Simulation summary

| Formula | Space group | Case | Functional | Remark | Result |
|---|---|---|---|---|---|
| rhombohedral AuPd3Mg4 | R-3m | - | PET-MAD-S 1.6 (machine-learned potential) | - | lowest optical phonon at the zone centre (negative if imaginary) 66.10 cm⁻¹ |
| tetragonal Al3CuP2Se2 | P-4m2 | - | HSE06 hybrid DFT | - | volume 21 Å³/atom |
| MgCd3Zn2S6 | P3m1 | - | DFT (PBEsol) | - | hole mass (harmonic mean over directions) 0.479 m_e; shear modulus (Hill average) 20.20 GPa; Young's modulus (Hill average) 54.90 GPa; elastic constant C11 90.54 GPa; elastic constant C12 51.22 GPa |
| tetragonal InAu2Sc3 | P4/mmm | - | r2SCAN meta-GGA | - | density 8.702 g/cm³; mean distance to the nearest neighbour 2.943 Å; lattice constant a 3.418 Å; lattice constant c 10.51 Å; mean distance from the Au site to its 8 nearest neighbours 2.933 Å |
| tetragonal Cu2CaSi2 | I4/mmm | - | DFT (PBEsol) | - | density of states within about 0.2 eV of the Fermi level 0.301 states/eV per atom |
| rhombohedral B7N5P2 | R3m | - | r2SCAN meta-GGA | - | lattice constant a 2.744 Å; lattice constant c 47.88 Å; density 3.312 g/cm³; mean distance to the nearest neighbour 1.608 Å |
| rhombohedral V2Zr2C3N | R-3m | - | PET-MAD-S 1.6 (machine-learned potential) | - | bulk modulus 237 GPa |
| Mn6NiAl | Pm-3 | - | r2SCAN meta-GGA | - | formation energy 0.1 eV/atom |
| C56H62Si2 | P-1 | - | PET-OMat-S+D3(BJ) (machine-learned potential) | doubtful: the cell isn't fully relaxed | formation energy -0.1 eV/atom |
| trigonal ordered NbTe0.25S1.75 | P3m1 | - | r²SCAN+D3(BJ) | - | density of states within about 0.4 eV of the Fermi level 0.520 states/eV per atom |
| trigonal Mo2WO8 | P-3m1 | +3% biaxial strain in the (001) plane | r²SCAN+rVV10 | - | density of states within about 0.4 eV of the Fermi level 0.311 states/eV per atom; energy relative to the unstrained cell 11.63 meV/atom; mean in-plane stress, positive in tension 3.536 GPa |
| tetragonal Sn3CdO4 | I4mm | at 2 GPa | HSE06+D3 | - | lattice constant a 5.331 Å; lattice constant c 9.021 Å; density 6.898 g/cm³; mean distance to the nearest neighbour 2.174 Å; shortest distance from Cd to its first shell of neighbours 2.259 Å; longest distance from Cd to its first shell of neighbours 2.259 Å |